Computed values

HISS predicts that Y2RuCo3 (R-3m) (on the lattice of Sc2RuCo3) has a net magnetic moment μ of 0.81 Bohr magnetons per atom. AM05 predicts that MgMnPd4Au2N2 (I4/mmm) (remark: not the ground state) has a theoretical energy band gap of 0.00 eV.